Computed values

Formula & Symmetry & Case & Theory & Rh–As nearest-neighbour bond length for charge +2 [angstrom] & Displacement of Rh from the lattice site in charge state +2 [angstrom] & Rh–As nearest-neighbour bond length for charge +1 [angstrom] & Displacement of Rh from the lattice site in charge state +1 [angstrom] & Rh–As nearest-neighbour bond length for charge 0 [angstrom] & Displacement of Rh from the lattice site in charge state 0 [angstrom] \\
\hline
Al$_{2}$SbAs & P$\bar{4}$m2, No. 115 & Rh-on-Al substitution (RhAl), alloy with ordered site occupancies & r2SCAN+rVV10 & 2.40 & 0.19 & 2.41 & 0.24 & 2.41 & 0.33 \\